Computed values

- atomic Cl adsorbed on hydroxylated α-Al2O3(1-102), with 4.1 terminal OH and 4.1 bridging OH per nm², coverage of 0.82 × 10¹⁴ cm⁻²: r²SCAN+rVV10 shortest bond from adsorbate Cl to surface Al 2.37 Å
- amorphous In-Ga-Zn oxide (In:Ga:Zn = 1:3:2), O atom (bonded to 1 In and 3 Zn; 3.01 Å from the defect) at an O vacancy holding two H (charge 0; as two H on metals; the missing O was bonded to 2 In, 1 Ga and 1 Zn; nearest metals In at 1.6 Å, Ga at 1.8 Å, Zn at 2.7 Å, In at 3.3 Å and Ga at 3.8 Å): r2SCAN (remark: not checked against measurements; a learned potential made the glass; the structure isn't a minimum in HSE06; includes a lasting rearrangement of the glass; with the core hole its sign may differ) O 1s BE shift (initial state only) vs. mean O BE of the defect-free film -0.23 eV, defect-induced initial-state shift in the O 1s binding energy of the same atom 0.26 eV
- amorphous oxide of Ga and Zn in the atomic ratio 5:1, Ga atom (bonded to 5 O; 3.66 Å from the defect) at interstitial H (charge +1; as a hydroxyl; nearest metals Zn at 2.4 Å, Ga at 2.6 Å, Ga at 2.6 Å, Zn at 2.8 Å and Zn at 2.8 Å): LAK on r²SCAN geometries (remark: such values missed their lab check; a learned potential made the glass; the sign means little, as η is near 1) ⁷¹Ga NMR quadrupolar coupling parameter C_Q -7.9 MHz
- threefold-coordinated Ga atom with one dangling bond and three N neighbours, near the interface between SiO2 and the polar faces of GaN, 0.7 Å into the GaN from interface 1, the Ga face, (0001), of GaN against SiO2, total charge 0, reaction: Ga-H + H2O → Ga-OH + H2: HSE06 (remark: one path at one site in one model; an end point may not be fully relaxed; more than one step, with one saddle converged; the path dips below its end; not checked against measurements) activation energy for the reverse reaction, Ea,r 0.39 eV
- boron interstitial in amorphous Ru50Ta50, inserted into the largest voids, then relaxed, average over sites: PBEsol on r²SCAN geometries (remark: the same calculation in r2SCAN missed its lab check; a learned potential made the glass; single hops understate the barrier to diffusion) single-hop diffusion barrier, easiest hop 1.16 eV
- Ni in place of one Ta atom 4.0 Å below the Al-terminated Al3Ta(110) surface: rev-vdW-DF2 perpendicular height of nickel measured from the outermost atoms of the clean surface -3.57 Å, Ni displacement from the ideal lattice site 0.41 Å, distance between Ni and the closest Al atom 2.57 Å, partial charge on Ni from Bader analysis -1.15 e, max. host atom displacement 0.12 Å
- IrO2 in P42/mnm, vacancy-mediated migration of W, on the Ir sublattice, in a pair with one Ir vacancy: r2SCAN net atomic charge of W from Bader analysis, lowest-energy state 3.03 e, m_W, lowest-energy state 0.0 μ_B, defect relaxation volume in the ground state -0.2 Å^3, shortest W-O distance in the lowest-energy state 1.78 Å
- hydroxylated (101) face of α-cristobalite SiO2 with 4.9 OH nm⁻² present as single silanols, band of the rock of CH3 bonded to C (mixed with the rock of CH3 bonded to N; the highest in wavenumber of 3 such; 5 modes per cell) at the reacting site after the step O-H* + Hf(NEtMe)4 → O-Hf(NEtMe)3* + HNEtMe, slab model with a cell area of 1.6 nm²: r²SCAN+rVV10 (remark: the product may have lower forms) relative contribution of the named vibration to the band 36 %
- amorphous In-Ga oxide (In:Ga = 1:1), O atom (bonded to 2 In and 1 Ga; 2.99 Å from the defect) at an O vacancy holding one H (charge +1; as H on metal; the missing O was bonded to 2 In and 1 Ga; nearest metals In at 1.8 Å, In at 2.0 Å, Ga at 2.8 Å, In at 3.6 Å and Ga at 3.7 Å): r2SCAN (remark: not checked against measurements; a learned potential made the glass; includes a lasting rearrangement of the glass; without the cell's charged background, about 0.2 eV higher per unit of positive charge; with the core hole its sign may differ) O 1s BE shift (initial state only) vs. mean O BE of the defect-free film 0.03 eV, defect-induced initial-state shift in the O 1s binding energy of the same atom -0.08 eV
- layered hexagonal Al0.67Sc0.33N alloyed with La (4.17% of the cation sublattice), flat layers imposed, zero pressure, one Al30Sc16La2N48 SQS: HSE06 on r²SCAN+rVV10 geometries (remark: not checked against measurements) total energy relative to the wurtzite structure 125.3 meV per formula unit
- gas-phase reaction MoOBr3 → MoBr3 + O: a collision-limit estimate on PBE0-D3(BJ) (remark: not checked against measurements) log10 of an upper bound on the high-pressure rate constant in s⁻¹ at 200 °C -46.3, log10 of an upper bound on the high-pressure rate constant in s⁻¹ at 300 °C -35.3, log10 of an upper bound on the high-pressure rate constant in s⁻¹ at 400 °C -27.6
- surface-hydroxylated m-HfO2(-111), θ(terminal OH) = 2.3 nm⁻², θ(bridging OH) = 2.3 nm⁻², etch step *Hf + *OH + HCl(g) → *Hf-Cl + H2O(g) (HCl turning OH into H2O), in-plane supercell area: 1.31 nm2: r²SCAN+rVV10 (remark: not checked against measurements; a barrierless path may exist; a better way to the gas may need less; a lower path may exist; other bonds change too) overall activation barrier including product desorption (maximum energy increase from any state to a subsequent one) 3.06 eV